{"compound": "phosphosilicate glass (P/Si molar ratio 0.125, simulated as Si32P4O74)", "system": "one triplet O2 molecule, at one cell's bottleneck, in a ring of 9 Si, 1 P and 10 O atoms, centred 1.44 Å from the nearest atom of the undisturbed glass, closest contact O to O 2.55 Å, at the transition state", "method": "r²SCAN+rVV10", "remark": "the glass is a bond-switching model; the search can miss sites where the gas takes an electron or reacts", "highest harmonic normal-mode frequency of the gas species with the glass network fixed [cm⁻¹]": 1640, "ω_harm of the guest (2nd highest mode, fixed host) [cm⁻¹]": 250, "3rd highest harmonic frequency from the guest-only partial Hessian [cm⁻¹]": 230, "harmonic vibrational frequency of the guest's 4th highest mode with the glass atoms frozen [cm⁻¹]": 190, "harmonic vibrational frequency of the guest's 5th highest mode with the glass atoms frozen [cm⁻¹]": 100}
{"compound": "reaction MoCp(CO)* → Mo(CO)* + (Cp)* on Mo(111)", "method": "harmonic transition-state theory on r²SCAN+rVV10//rev-vdW-DF2", "remark": "the same calculation in rev-vdW-DF2 missed its lab check on barriers", "200 °C forward rate constant, log10(k/s⁻¹)": 5.6, "300 °C forward rate constant, log10(k/s⁻¹)": 6.9, "400 °C forward rate constant, log10(k/s⁻¹)": 7.7, "log₁₀(k_−1/s⁻¹), reverse step, per site with θ = 1 for each reacting adsorbate, T = 300 °C": 8.6}
{"compound": "bare cubic TaN(100), distorted", "system": "S atom (bonded to H and C, and to Ta of the surface) of intact adsorbed EtSH, coverage 0.65 per nm²", "method": "r²SCAN+rVV10", "remark": "the thin slab distorts; the surface is metastable, as it has a lower form", "bond length d(S-H) [angstrom]": 1.36, "bond length d(S-C) [angstrom]": 1.83, "length of the S-Ta bond to the substrate [angstrom]": 2.62, "height h above the top non-H atom of the adsorbate-free slab [angstrom]": 2.0}
{"compound": "non-crystalline SiO2 with 4.1 surface OH groups per square nanometer", "system": "reaction [C2H3O2]* + MoOF4 → F* + [C2H3O2]MoOF3 at a full inhibitor layer of acetic acid (bound by AcOH + OH* → C2H3O2* + H2O; 3.4 per nm²), less one molecule per cell,, 1.45 nm² periodic slab, gas held at 10 Pa", "method": "transition-state theory on optB88-vdW//r²SCAN+rVV10", "remark": "not checked against measurements; from a constrained structure, not a true saddle; one patch of a glass that a learned potential made; the slab has a lower form; with estimated vibrations", "log10 of the net rate per site in s⁻¹ at 250 °C, ignoring competing reactions": 3.4, "log10 of the net rate per site in s⁻¹ at 400 °C, ignoring competing reactions": 2.5, "log10 of the net rate per site in s⁻¹ at 550 °C, ignoring competing reactions": 2.0}
{"compound": "InGaZnO4 (R3m) with Si on 11.1% of the Zn sites (1.4×10²¹ cm⁻³)", "system": "crystal with Ga and Zn in separate layers, periodic array of neutral dopants, at the undoped r2SCAN lattice, no spin-orbit coupling", "method": "r2SCAN meta-GGA", "remark": "not checked against measurements", "Fermi energy EF above the conduction-band minimum (CBM) [eV]": 1.863}
{"compound": "gas-phase EI fragmentation pathway SbCl2Br + e⁻ → SbCl2 + Br⁺ + 2e⁻", "method": "ωB97M-V//ωB97X-D3(BJ)", "remark": "not checked against measurements", "thermochemical threshold at 0 K [eV]": 14.40}
{"compound": "amorphous 5:1:3 indium-gallium-zinc oxide", "system": "Zn atom (neighbours O at 1.91, 1.96 and 1.97 Å; nearest metal Zn at 2.66 Å; 1.71 Å from the defect) at an O vacancy (charge +1; the missing O was bonded to 2 In and 2 Zn; nearest metals Zn at 1.7 Å, In at 2.1 Å, In at 2.2 Å, Zn at 2.9 Å and Zn at 3.4 Å)", "method": "LAK on r²SCAN geometries", "remark": "a learned potential made the glass; the structure isn't a minimum in HSE06; it may ionize in a larger cell; this form is never the stable one in HSE06", "atomic s spin population ρs in the PAW sphere [electrons]": 0.041, "p component of the local spin magnetization in the PAW sphere [electrons]": 0.042, "d component of the site-projected spin magnetisation (PAW sphere) [electrons]": 0.003}
{"compound": "gaseous ZrCl2(OH)", "system": "name: dichloro(hydroxo)zirconium", "method": "ωB97M-V//ωB97X-D3(BJ)", "remark": "not checked against measurements", "vertical IE [eV]": 7.60, "adiabatic IE [eV]": 7.40, "VEA [eV]": 0.87, "EA_ad [eV]": 1.00, "vertical detachment energy (VDE) of the anion [eV]": 1.25}
{"compound": "a-In2O3", "system": "In atom (neighbours O at 2.06, 2.10, 2.17, 2.20 and 2.44 Å; nearest metal In at 3.29 Å; 1.91 Å from the defect) at an O vacancy (charge +1; the missing O was bonded to 4 In; nearest metals In at 1.9 Å, In at 2.2 Å, In at 2.3 Å, In at 2.6 Å and In at 3.6 Å)", "method": "LAK on r²SCAN geometries", "remark": "a learned potential made the glass; it may ionize in a larger cell; this form is never the stable one in HSE06", "atomic s spin population ρs in the PAW sphere [electrons]": 0.025, "p component of the local spin magnetization in the PAW sphere [electrons]": 0.021, "d component of the site-projected spin magnetisation (PAW sphere) [electrons]": 0.005}
{"compound": "gas-phase reaction Pt(MeCp)Me3 → Pt(MeCp)Me2 + Me", "method": "CCSD(T)//PBE0-D3(BJ)", "remark": "not checked against measurements", "enthalpy of bond dissociation at 298 K [kJ/mol]": 227.1}
{"compound": "gaseous AlBr2I", "system": "name: dibromoiodoaluminium", "method": "CCSD(T)//ωB97X-D3(BJ)", "vertical IE [eV]": 10.14, "adiabatic IE [eV]": 9.88}
{"compound": "isolated neutral K–Mo diatomic system", "system": "pair energy minus the sum of the isolated-atom energies, lowest state found", "method": "scalar-relativistic LDA", "remark": "not checked against measurements", "interatomic potential at 2 Å [eV]": 1.837, "interatomic potential at 2.2 Å [eV]": 0.592, "interatomic potential at 2.4 Å [eV]": -0.117, "interatomic potential at 2.6 Å [eV]": -0.585, "interatomic potential at 2.8 Å [eV]": -0.868, "interatomic potential at 3 Å [eV]": -1.008}
{"compound": "SiI3OCH(CH2N(CH3)2)(CH3)_ad → dmap_ad + SiI3_ad at the (111) surface of NiSi2 (Si-terminated)", "system": "dmap: 1-dimethylamino-2-propoxide", "method": "r²SCAN+rVV10//rev-vdW-DF2", "remark": "the same calculation in rev-vdW-DF2 missed its lab check; only an estimate, as no saddle converged", "activation energy from the adsorbed reactant [eV]": 0.32, "TS energy vs. gas-phase reactant [eV]": -1.16}
{"compound": "initially unpassivated aluminum (110) surface with fluorine adsorbed to an areal density of 4.4 atoms/nm²", "system": "reaction F(g) → F(surface), 0.90 nm² slab cell", "method": "rev-vdW-DF2//r²SCAN+rVV10", "remark": "r2SCAN+rVV10 missed its lab check; a rebuilt layer, which a real surface needn't reach", "avg. reaction energy, zero to current coverage [eV]": -5.69}
{"compound": "a-InGaZnO4 cooled at a rate of 270 × 10¹² K/s", "system": "Ga atom (with a share of the trapped electrons; neighbours O at 1.89, 1.90 and 1.91 Å; nearest metal Ga at 2.37 Å; 2.28 Å from the defect) at interstitial H (charge -1; as a hydroxyl; nearest metals Ga at 2.3 Å, Ga at 2.6 Å, In at 2.9 Å, Ga at 2.9 Å and Zn at 3.0 Å)", "method": "r2SCAN meta-GGA", "remark": "not checked against measurements; a learned potential made the glass; metals trap two of the electrons, and in HSE06 such forms are almost never as stable as charge +1; includes a lasting rearrangement of the glass; without the cell's charged background, about 0.2 eV higher per unit of positive charge; with the core hole its sign may differ", "initial-state Ga 1s core-level shift (CLS) from the mean Ga binding energy in the defect-free film [eV]": 0.39, "initial-state gallium 1s core-electron binding energy minus that of the same atom without the defect [eV]": -0.24}
{"compound": "Cl/Ge(110)", "system": "neutral B atom on Ge's site, in-plane supercell area 1.36 nm²", "method": "HSE06-D3(BJ)//r²SCAN+rVV10", "remark": "r2SCAN+rVV10 missed its lab check; includes the strain of a crowded layer", "segregation energy from the sixth atomic layer to the top atomic layer, negative if favourable [eV]": -0.52, "segregation energy from the 6th to the 2nd atomic layer, negative if favorable [eV]": -0.29, "segregation energy from the sixth atomic layer to the third atomic layer, negative if favourable [eV]": -0.10, "segregation energy from the sixth to the fourth atomic layer, negative if favourable [eV]": -0.05, "segregation energy from the sixth atomic layer to the top atomic layer, with that site's Cl gone to the gas as ½ Cl2 (negative if favourable) [eV]": 1.09}
{"compound": "V adatom on the Al termination of DO22 Al3V(101)", "system": "bulk-terminated, minimum-surface-energy termination", "method": "RPBE", "remark": "not checked against measurements; its lowest form is V on Al's site plus Al adatom; uses lower magnetic states in which it wasn't relaxed; this ideal face wouldn't be stable in equilibrium", "ΔEf^eff vs. stoichiometric bulk at 300 °C [eV]": 0.24}
{"compound": "F-terminated Si(111) with one F per top-layer Si atom", "system": "etch step (*Si)3SiF + CF3(g) → (*Si)2SiF(CF3) + *Si• (CF3• breaking the Si-Si back bond), 1.15 nm² slab cell", "method": "r²SCAN+rVV10", "remark": "its electronic state is in doubt", "new Si–C bond length in the product [angstrom]": 1.95}
{"compound": "ruthenium aluminide (RuAl)", "space_group": "Pm-3m, #221", "system": "ledge along [1-10] on the (110)-oriented surface, single-height step on vicinal (3 3 -1) with 8.9 Å wide terraces, no reconstruction, PBEsol lowest-energy edge at midpoint chemical potentials, minimum coordination number 7 at Al, 0.5 extra Al atoms per repeat unit with respect to the bulk and terraces, at the Ru site with coordination number 9 within 3.09 Å", "method": "DFT (PBEsol)", "displacement u⊥ from the bulk lattice site (normal to the vicinal plane, positive outwards) [angstrom]": -0.06, "mean bond strain with respect to the bulk crystal [%]": -0.7, "centre of the occupied d band (εd − EF) [eV]": -1.81}
{"compound": "PtO2(ads) → PtO(ads) + O(ads) on the Pt(111) surface", "method": "harmonic transition-state theory on RPBE//rev-vdW-DF2", "200 °C forward rate constant, log10(k/s⁻¹)": 0.8, "300 °C forward rate constant, log10(k/s⁻¹)": 3.0, "400 °C forward rate constant, log10(k/s⁻¹)": 4.5, "log₁₀(k_−1/s⁻¹), reverse step, per site with θ = 1 for each reacting adsorbate, T = 300 °C": 2.2, "log10 of the fraction of gas-phase collisions with the surface that lead to reaction at 300 °C": -0.1}
{"compound": "C40 NbSi2(0001) / 4 atomic planes of hcp Ru(0001) / C40 NbSi2(0001) junction", "system": "layers bottom-up, 1:3:1 surface cells, max. strain 1.6%, close-packed directions parallel", "method": "r²SCAN + Landauer transport", "remark": "this method missed its lab check on sharp joins of pure metals; an idealized interface", "area-specific resistance [fΩ m²]": 5.75, "⟨R⟩, average electron reflection probability [%]": 66.5, "Landauer conductance per unit area [×10¹⁵ S/m²]": 0.1156}
{"compound": "conversion of CH3C(O)OOH and SiH2(OH)(SiH2F) to CH3COOH and SiH2(OH)(OSiH2F) in an aqueous medium", "system": "in pure water, 1 M undissociated molecules, continuum solvation only", "method": "ωB97M-V/C-PCM//B3LYP-D4", "remark": "checked against only a few measurements", "Gibbs free energy change for the reaction at 25 °C [kJ/mol]": -574.2}
{"compound": "W", "space_group": "Im-3m", "system": "Sn on W's site", "method": "DFT (PBEsol)", "remark": "this method missed its lab check", "relaxation volume [Å³]": 3.4, "slope of the defect formation energy versus biaxial strain in the (110) plane (tensile positive) [meV/%]": -81, "formation energy change per unit tensile strain under [100] uniaxial stress [meV/%]": -31}
{"compound": "hafnon (hafnium orthosilicate)", "system": "Si vacancy (V_Si), charge +1, spin 3/2, about Cs symmetry, nucleus: Si with 5 O at 1.65 to 1.78 Å, part of the defect, 3.28 Å from the atom with the most spin", "method": "DD-PBE0 on HSE06 geometries", "remark": "this charge is never the stable one; a lower, rearranged state exists; the state is in doubt; the ground state is unsure; the isotropic part lacks core polarization", "²⁹Si isotropic hyperfine coupling constant [MHz]": 8.91, "²⁹Si anisotropic HFCC A_aniso (A∥ = A_iso + 2A_aniso) [MHz]": -0.17}
{"compound": "gaseous HfCpBr", "system": "name: bromo(cyclopentadienyl)hafnium", "method": "binary-encounter-Bethe (BEB) theory on Hartree-Fock orbitals with an ωB97M-V threshold", "remark": "not checked against measurements; Hartree-Fock's electronic state may differ from DFT's; a ground state's spin is unsure; spin-contaminated", "total electron-impact ionization cross section at 8 eV [Å²]": 0.509, "total electron-impact ionization cross section at 10 eV [Å²]": 1.37, "total electron-impact ionization cross section at 12 eV [Å²]": 2.93, "total electron-impact ionization cross section at 15 eV [Å²]": 5.65, "total electron-impact ionization cross section at 20 eV [Å²]": 9.92, "total electron-impact ionization cross section at 30 eV [Å²]": 15.4}
{"compound": "amorphous 5:1:6 indium-gallium-zinc oxide", "system": "Zn atom (neighbours O at 1.94, 1.96, 1.98 and 2.06 Å; nearest metal Zn at 2.92 Å; 2.43 Å from the defect) at interstitial H (charge +1; as a hydroxyl; nearest metals Zn at 2.4 Å, Zn at 2.5 Å, In at 2.5 Å, Zn at 2.5 Å and Ga at 2.6 Å)", "method": "r2SCAN meta-GGA", "remark": "such values missed their lab check; a learned potential made the glass; the sign means little, as η is near 1", "⁶⁷Zn quadrupole coupling C_Q (eQV_zz/h) [MHz]": -15.2, "ηQ": 0.99}
{"compound": "the aqueous cleavage of the W-O bond of WO2(OH)-OWO2OH (a cluster model of WO3) by water (helped by NH3)", "system": "3 further explicit waters, etchant at 1 mol/L, hydrolysis", "method": "LC-ωPBE-D3(BJ)/SMD//B3LYP-D4", "remark": "this method missed its lab check; includes the metal's uptake of water; the metal may hold too few waters; forms with a further bridge, which can be much lower, were left out", "G(reactant complex) − G(separated reactants) at 25 °C [kJ/mol]": -87.7, "ΔG‡ (W–O cleavage, 25 °C, vs. separated reactants) [kJ/mol]": -36.1, "Gibbs energy ΔG of the post-reactive complex relative to the reactants at infinite separation (25 °C) [kJ/mol]": -49.4}
{"compound": "CoSi", "space_group": "P213", "system": "interstitial O, most stable site, O next to 2 Si and 2 Co, O taken from H2O with release of H2", "method": "r²SCAN+rVV10 on rescaled r²SCAN geometries", "remark": "not checked against measurements", "dissolution energy neglecting zero-point vibrations [eV]": 3.64, "ΔE_sol (with r2SCAN ZPE correction) [eV]": 3.46}
{"compound": "Si–F bond cleavage in SiF3-F by H3PO4 in aqueous solution", "system": "3 additional explicit waters, etchant concentration 1 mol/L, associative mechanism, alternative to the lowest-energy path located", "method": "ωB97M-V/C-PCM//B3LYP-D4", "remark": "this method missed its lab check", "effective activation Gibbs energy at 25 °C (maximum rise above the lowest preceding minimum, reactants included) [kJ/mol]": 69.1}
{"compound": "amorphous Ga-Zn oxide (Ga:Zn = 1:1)", "system": "Ga atom (neighbours O at 1.84, 1.84, 1.85 and 1.95 Å; H at 1.96 Å; nearest metal Zn at 2.84 Å; 1.96 Å from the defect) at an O vacancy holding one H (charge 0; as H on metal; the missing O was bonded to 1 Ga and 2 Zn; nearest metals Ga at 1.6 Å, Zn at 1.7 Å, Zn at 2.3 Å, Ga at 3.2 Å and Ga at 3.4 Å)", "method": "LAK on r²SCAN geometries", "remark": "a learned potential made the glass; this form is never the stable one in HSE06", "atomic s spin population ρs in the PAW sphere [electrons]": -0.001, "p component of the local spin magnetization in the PAW sphere [electrons]": 0.001, "d component of the site-projected spin magnetisation (PAW sphere) [electrons]": 0.003}
{"compound": "tetragonal germanium oxide", "system": "Na substitutional on Ge (Na_Ge)", "method": "r²SCAN with HSE06 band edges", "remark": "a further charge may be stable", "highest stable defect charge state [e]": -1, "lower end of the stable charge-state range [e]": -3}
{"compound": "In adatom on free-standing monolayer InSe", "method": "r²SCAN+rVV10 with spin–orbit coupling", "remark": "depends on the cell's size; such values missed their lab check", "(0/−1) CTL above the VBM [eV]": 2.21, "(0/−1) CTL below the CBM [eV]": -0.17, "vacuum-aligned ε(0/-1) [eV]": -4.03}